According to r²SCAN, tungsten trioxide (WO₃) (P2₁2₁2₁) has a refractive index na (E ∥ a) of 2.345, a refractive index for light polarized along the b axis of 2.440 and a refractive index for polarisation parallel to the c-axis of 2.140. Experimentally, WO3 (P21/c) has a refractive index of 2.3 and a refractive index of 2.5 (single crystal, 298 K, mean of principal indices, modified Chaulnes method). At the r2SCAN+U+rVV10 level, VCl3 (P-1) (at 600 K) shows a frequency at 50% cumulative lattice thermal conductivity of 52 cm-1 and a frequency at 90% cumulative lattice thermal conductivity of 141 cm-1.